First-principles data

At the PET-OMat-S+D3(BJ) (machine-learned potential) level, As1 Ga4 In2 P3 Sb2 (C2) shows a VRH shear modulus G of 27.79 GPa, a modulus of elasticity (Hill average) of 72.18 GPa, a Poisson's ratio (Voigt–Reuss–Hill average) of 0.299, a Vickers hardness (empirical model) of 4.196 GPa, a polycrystalline longitudinal elastic wave velocity v_l of 4.370 km/s and a v_t (polycrystal) of 2.341 km/s.
At the DFT (PBEsol) level, Bi2 Br1 I1 Mg2 S4 (Cm) shows a VRH shear modulus G of 25.37 GPa, a modulus of elasticity (Hill average) of 63.55 GPa, a maximum phonon frequency at Γ (simulation cell) of 324.1 cm^-1, a ΔH_mix relative to MgBiS2Br (C2/m) and MgBiS2I (C2/m) of -2.922 meV per atom, a Poisson's ratio (Voigt–Reuss–Hill average) of 0.252 and a polycrystalline longitudinal elastic wave velocity v_l of 3.721 km/s.
At the PET-OMat-S (machine-learned potential) level, Nb1 Ni2 Ta1 (P4/mmm) shows a VRH shear modulus G of 50.62 GPa, a modulus of elasticity (Hill average) of 139.0 GPa, a C11 of 216.6 GPa, a C12 of 203.0 GPa, a C13 of 127.7 GPa and a C33 of 288.0 GPa.
According to MACE-MPA-0 (machine-learned potential), Ag1 Pd1 Y2 (P4/mmm) has a VRH shear modulus G of 29.84 GPa, a modulus of elasticity (Hill average) of 78.48 GPa, a C11 of 108.6 GPa, a C12 of 50.49 GPa, a C13 of 51.51 GPa and a C33 of 111.8 GPa.
At the PET-OMat-S (machine-learned potential) level, Pt1 Ti2 W1 (Fm-3m) shows a VRH shear modulus G of 87.53 GPa, a modulus of elasticity (Hill average) of 228.5 GPa, a C11 of 321.5 GPa, a C12 of 132.7 GPa, a C44 of 83.22 GPa and a Poisson's ratio (Voigt–Reuss–Hill average) of 0.305.
According to PET-MAD-S 1.6 (machine-learned potential), Be1 Hg1 S2 (R3m) has a VRH shear modulus G of 29.95 GPa, a modulus of elasticity (Hill average) of 78.31 GPa, a Poisson's ratio (Voigt–Reuss–Hill average) of 0.307, a polycrystalline longitudinal elastic wave velocity v_l of 4.314 km/s, a v_t (polycrystal) of 2.275 km/s and a Debye temperature (elastic) of 280.7 K.
At the MACE-MPA-0 (machine-learned potential) level, S2 Sc2 Te1 (Immm) shows a VRH shear modulus G of 30.25 GPa, a modulus of elasticity (Hill average) of 73.44 GPa, a Poisson's ratio (Voigt–Reuss–Hill average) of 0.214, a polycrystalline longitudinal elastic wave velocity v_l of 4.751 km/s, a v_t (polycrystal) of 2.866 km/s and a Debye temperature (elastic) of 321.0 K.
At the PET-OMat-S (machine-learned potential) level, Cl4 Rb2 Yb1 (I4/mmm) shows a VRH shear modulus G of 5.89 GPa, a modulus of elasticity (Hill average) of 15.99 GPa, a C11 of 46.82 GPa, a C12 of 5.70 GPa, a C13 of 8.42 GPa and a C33 of 31.17 GPa.